Calculated properties

Formula, System, Theory, Remark, Initial-state O 1s core-level shift (CLS) from the mean O binding energy in the defect-free film [eV], Initial-state O 1s core-level shift (CLS) from the same atom's binding energy in the pristine structure [eV]
InGaZnO4 in the amorphous phase, "O atom (bonded to 2 In and 2 Zn; 2.63 Å from the defect) at an O vacancy holding two H (charge 0; as two H on metals; the missing O was bonded to 1 In and 2 Ga; nearest metals Ga at 2.0 Å, Ga at 2.0 Å, In at 2.4 Å, Zn at 2.9 Å and Zn at 3.0 Å)", DFT-r2SCAN, not checked against measurements; a learned potential made the glass; with the core hole its sign may differ, -0.12, -0.19